[DD-r²SCAN] monoclinic hafnium dioxide, In_Hf–V_O, on the O site with 3 Hf neighbours at a mean 2.08 Å, net spin 1 μB at charge +2 and 0 μB at charge +1 (remark: such values missed their lab check): ħω_eff, charge state q = +2, along the +2/+1 configuration coordinate = 27 meV, Franck–Condon shift dFC in charge state +1, from the geometry of charge state +2 = 1.44 eV, Huang–Rhys factor S for relaxation in charge state +1 from the geometry of charge state +2 = 42, ħω_eff, charge state q = +1, along the +2/+1 configuration coordinate = 30 meV, full width at half maximum of the emission band at 0 K for electron capture at charge +2 = 0.57 eV